First-principles data

Calculations on a (100) slab of PtAuCuIn (I-4m2) (9.9 Å thin film) with PBEsol (remark: doubtful) yield an average DOS within approximately ±0.2 eV of the Fermi level of 0.429 states/eV per atom.

With r2SCAN+rVV10, we obtain for a nanosheet of NbFeS$_5$ (P2$_1$/m) (1 ML) an average DOS within approximately ±0.2 eV of the Fermi level of 0.277 states/eV per atom, a spin polarization around the Fermi energy of -61.61 % and a highest spin magnetic moment among all atomic sites of 1.613 μ_B.

With HSE12, we obtain for a (101) film of Ag2Cu3 (about 8 Å thick, with In for the outermost Ag) (remark: doubtful) an average DOS within approximately ±0.2 eV of the Fermi level of 0.220 states/eV per atom.

Calculations on a (010) slab of Ti$_6$RuCu$_5$ (Cmm2) (19.6 Å thin film) with LDA yield an average DOS within approximately ±0.2 eV of the Fermi level of 0.805 states/eV per atom.